1. TaSi2 in P6222, substitutional platinum on the silicon site, rich conditions defined by equilibrium with the elemental solids or by vacancy formation energies falling to zero, other intermetallic or compound phases disregarded: PBEsol on r²SCAN geometries (remark: not checked against measurements) solution energy (Ta-rich, Pt from bulk Pt) -0.30 eV, solution energy (Si-rich, Pt from bulk Pt) 0.58 eV